In experiments on ZnGeP2 (I-42d), the formation enthalpy is -96.7 kJ/mol.
Q: What does DFT (r2SCAN) give for chalcopyrite-type zinc germanium phosphide?
A: The formation energy per atom is -0.29 eV/atom.

Experimentally, AgI (P63mc) has a shear modulus of 4.4 GPa (β), a Young's modulus of 12 GPa (β), a Poisson's ratio of 0.4 (β), a C11 of 29.3 GPa (β, single crystal, 298 K, constant electric field), a C12 of 21.3 GPa (β, single crystal, 298 K, constant electric field) and a C13 of 19.6 GPa (wurtzite, 298 K).
Q: What does DFT (r2SCAN) give for iodargyrite (silver iodide)?
A: The isotropic shear modulus is 4.94 GPa, the isotropic Young's modulus is 14.0 GPa, the ν (polycrystalline) is 0.419, the stiffness matrix element C11 is 35.6 GPa, the stiffness matrix element C12 is 26.5 GPa and the stiffness matrix element C13 is 24.1 GPa.

Q: What does r2SCAN0 give for L12 Zr$_{3}$Al?
A: The bulk elastic modulus is 106 GPa.

Task: estimate the vdW-DF-cx result for Ba$_{2}$V$_{2}$Te$_{2}$O$_{11}$ (P2$_{1}$/m, #11).
Answer: calculated lowest direct bandgap 3.20 eV